Computed values

an α-In2Se3-type monolayer of AlInSe2Te (Se-Al-Te-In-Se from the bottom), the polar form is the one with its fourfold metal below, uniform polarization reversal at fixed lattice by HSE06 on r2SCAN+rVV10 geometries (remark: not checked against measurements; rough at this method's coarser settings; not at this method's own saddle) → polar-to-reversed switching barrier 8.77 meV per 5-atom cell